Simulation summary

Within r2SCAN+rVV10//rev-vdW-DF2, the Langmuir–Hinshelwood step N$_2$H$_4$* + F* → NH$_2$NH* + HF* on the (211) surface of Ir precovered with 12.8 F per nm² (1.09 nm² cell) (remark: the same calculation in rev-vdW-DF2 missed its lab check on clean surfaces' barriers; the layer rearranges into a higher form than its reference, and a lower one may exist; an adsorbed state may be short-lived) is found to have a reverse reaction barrier with respect to separately adsorbed products of 0.61 eV.
the dissociation of adsorbed HCOOH to adsorbed HCOO and H on Mo(110) with 2.3 preadsorbed acetylacetonate ligands per nm² (1.75 nm² cell, acac: acetylacetonate) was studied in RPBE//rev-vdW-DF2 (remark: the layer has a lower arrangement that the search missed), where its reverse reaction barrier with respect to separately adsorbed products equals 1.44 eV.